compound  symmetry  method  lattice constant a [Å]  lattice constant b [Å]  lattice constant c [Å]
HgZn3O4  Pmn21  r2SCAN  6.678  5.777  5.411